Computed values

The reaction HBpin → C6H12BO2* + H* (by C-H scission, with the H going to the surface's N; HBpin = pinacolborane) on bare TiN(100) slab (1.16 nm² cell) was studied in r²SCAN+rVV10, where its Bader charge of the reacting Ti atom at the transition state equals 1.87 e, its Bader charge of the reacting N atom at the transition state equals -1.73 e, its Bader charge of the reacting C atom at the transition state equals -0.36 e and its Bader charge of the reacting H atom at the transition state equals 0.34 e.